Calculated properties

According to PBEsol, the (1 0 1) surface of tetragonal barium iron arsenide (7.5 Å film) (remark: doubtful) has a surface energy of 1.21 J/m².
According to PET-MAD-S 1.6 (machine-learned potential), the (1 1 1) surface of intermetallic Ag3Zn (space group Pm-3m) (4.6 Å film) has a surface energy of 0.84 J/m².
According to WC, the (11-20) surface of δ-WN (space group P-6m2) (8.6 Å film) (remark: doubtful: it includes the strain energy of another functional's geometry) has a surface energy of 2.18 J/m².
At the r2SCAN+D3(BJ)-ATM level, the (0 1 0) surface of intermetallic Al2Cu (space group Cmcm) (11.7 Å film) shows a surface energy of 1.47 J/m².
According to r²SCAN, the (11-20) surface of InGa3As2Sb2 (space group P3m1) (6.4 Å film) has a surface energy of 0.44 J/m².
According to LDA, the (010) surface of TiNbB2 (space group Amm2) (9.9 Å film) (remark: doubtful: it includes the strain energy of another functional's geometry) has a surface energy of 4.02 J/m².
According to PBEsol, the (1 1 0) surface of B2 CoFe (11.9 Å film) has a surface energy of 2.66 J/m².
At the PBE level, the (0 0 1) surface of Cd2P3Cl (space group C2/c) (15.1 Å film) shows a surface energy of 0.65 J/m².
According to PBE+D4, the (1 1 0) surface of mercury zinc oxide HgZnO2 (space group Cmmm) (12.2 Å film) (remark: doubtful: it includes the strain energy of another functional's geometry) has a surface energy of 0.42 J/m².
According to PBEsol, the (0001) surface of hexagonal trisodium bismuthide (space group P63/mmc) (8.4 Å film) has a surface energy of 0.36 J/m².
According to PET-OMat-S (machine-learned potential), the (110) surface of AlN (space group F-43m) (6.2 Å film) has a surface energy of 2.25 J/m².
According to LDA, the (0 0 1) surface of scheelite-type lead tungsten oxide (space group I41/a) (12.3 Å film) (remark: doubtful: it includes the strain energy of another functional's geometry) has a surface energy of 0.42 J/m².
At the PBE level, the (11-20) surface of bismuth ruthenium oxide BiRuO3 (space group R3c) (5.8 Å film) shows a surface energy of 0.67 J/m².
According to PBE, the (010) surface of TaVO4 (space group Cmmm) (6.7 Å film) has a surface energy of 0.39 J/m².
According to PBEsol, the (1 0 0) surface of dicesium trisulfide (Cs2S3) (space group Cmc21) (15.1 Å film) has a surface energy of 0.18 J/m².
According to r²SCAN, the (100) surface of InAgTe2 (space group P-421m) (11.0 Å film) (remark: doubtful: it includes the strain energy of another functional's geometry) has a surface energy of 0.19 J/m².